quartz (O<sub>2</sub>Si) (P3<sub>2</sub>21, #154), point defect Pb<sub>Si</sub>, charge +1, spin 1/2, about C1 symmetry, nucleus: O with 2 Si at 1.59 to 1.64 Å, 2.54 Å from the atom with the most spin / PBEsol on HSE06 geometries (remark: HSE06, which gave the structure, may spread the hole too far) / isotropic ¹⁷O HFCC: -4.28 MHz / oxygen-17 anisotropic hyperfine constant b, defined by A∥ = a + 2b: -13.8 MHz / ¹⁷O quadrupolar coupling constant C<sub>Q</sub>: -4.28 MHz / site spin magnetisation (Voronoi-cell integration): 0.084 electrons
wurtzite AlN (P63mc), O on N's site, charge 0, spin 1/2, about Cs symmetry, nucleus: O with 4 Al at 1.85 to 2.03 Å, part of the defect, 2.03 Å from the atom with the most spin / r²SCAN on HSE06 geometries (remark: this charge is never the stable one; in a test radical the isotropic part was over 25% off the all-electron value) / isotropic ¹⁷O HFCC: -242 MHz / oxygen-17 anisotropic hyperfine constant b, defined by A∥ = a + 2b: -9.35 MHz
monoclinic HfO2 (P21/c), Sn on Hf's site, charge -1, spin 1/2, about C1 symmetry, nucleus: O with 2 Hf at 2.02 to 2.10 Å and 1 Sn at 2.09 Å, 2.09 Å from the atom with the most spin / r²SCAN on HSE06 geometries (remark: this charge is never the stable one; in a test radical the isotropic part was over 25% off the all-electron value) / isotropic ¹⁷O HFCC: -75.9 MHz / oxygen-17 anisotropic hyperfine constant b, defined by A∥ = a + 2b: -9.68 MHz
sinoite (N<sub>2</sub>OSi<sub>2</sub>), (F<sub>O</sub> + H<sub>i</sub>) complex, charge -1, spin 1/2, about Cs symmetry, nucleus: O with 2 Si at 1.62 Å, 3.32 Å from the atom with the most spin / r²SCAN on HSE06 geometries (remark: this charge is never the stable one; in a test radical the isotropic part was over 25% off the all-electron value) / isotropic ¹⁷O HFCC: -6.86 MHz / oxygen-17 anisotropic hyperfine constant b, defined by A∥ = a + 2b: -2.15 MHz
ordered Hf<sub>0.5</sub>Zr<sub>0.5</sub>O<sub>2</sub> (Pc, #7), point defect Fe<sub>Hf</sub>, polar orthorhombic phase, Hf and Zr in alternate (001) planes, charge -1, spin 5/2, about C1 symmetry, nucleus: O with 1 Fe at 1.97 Å, 1 Hf at 2.14 Å and 1 Zr at 2.14 Å, 1.97 Å from the atom with the most spin / r²SCAN on HSE06 geometries (remark: in a test radical the isotropic part was over 25% off the all-electron value) / isotropic ¹⁷O HFCC: -14.0 MHz / oxygen-17 anisotropic hyperfine constant b, defined by A∥ = a + 2b: -2.16 MHz
alpha-Al<sub>2</sub>O<sub>3</sub>, point defect C<sub>i</sub>, charge +3, spin 1/2, about C1 symmetry, nucleus: O with 1 C at 1.37 Å and 3 Al at 1.95 to 2.24 Å, 1.37 Å from the atom with the most spin / PBEsol on HSE06 geometries (remark: a lower, rearranged state exists) / isotropic ¹⁷O HFCC: -22.2 MHz / oxygen-17 anisotropic hyperfine constant b, defined by A∥ = a + 2b: -14.0 MHz / ¹⁷O quadrupolar coupling constant C<sub>Q</sub>: -7.34 MHz / site spin magnetisation (Voronoi-cell integration): 0.077 electrons
wurtzite ZnO (P63mc), C on O's site, charge 0, spin 1, about C1 symmetry, nucleus: O with 4 Zn at 1.98 to 2.01 Å, 3.15 Å from the atom with the most spin / DD-PBE0 on HSE06 geometries / isotropic ¹⁷O HFCC: -12.4 MHz / oxygen-17 anisotropic hyperfine constant b, defined by A∥ = a + 2b: -4.02 MHz / site spin magnetisation (Voronoi-cell integration): 0.048 electrons
rutile O<sub>2</sub>Ti, (Al<sub>Ti</sub> + V<sub>O</sub>) complex, charge 0, spin 1/2, about C1 symmetry, nucleus: O with 2 Ti at 1.81 to 2.08 Å and 1 Al at 1.86 Å, 2.08 Å from the atom with the most spin / PBEsol on HSE06 geometries / isotropic ¹⁷O HFCC: 1.95 MHz / oxygen-17 anisotropic hyperfine constant b, defined by A∥ = a + 2b: -0.70 MHz / ¹⁷O quadrupolar coupling constant C<sub>Q</sub>: 1.67 MHz / site spin magnetisation (Voronoi-cell integration): 0.006 electrons
monoclinic O<sub>2</sub>Zr, point defect As<sub>Zr</sub>, charge -2, spin 1/2, about C1 symmetry, nucleus: O with 3 Zr at 2.06 to 2.17 Å, 3.34 Å from the atom with the most spin / r²SCAN on HSE06 geometries (remark: this charge is never the stable one; in a test radical the isotropic part was over 25% off the all-electron value) / isotropic ¹⁷O HFCC: -12.0 MHz / oxygen-17 anisotropic hyperfine constant b, defined by A∥ = a + 2b: -3.09 MHz
bixbyite O<sub>3</sub>Y<sub>2</sub>, point defect O<sub>i</sub>, charge +1, spin 1/2, about C1 symmetry, nucleus: O with 1 O at 1.32 Å and 3 Y at 2.29 to 2.97 Å, part of the defect and with the most spin / DD-PBE0 on HSE06 geometries / isotropic ¹⁷O HFCC: -46.0 MHz / oxygen-17 anisotropic hyperfine constant b, defined by A∥ = a + 2b: -94.6 MHz / ¹⁷O quadrupolar coupling constant C<sub>Q</sub>: 15.2 MHz / site spin magnetisation (Voronoi-cell integration): 0.533 electrons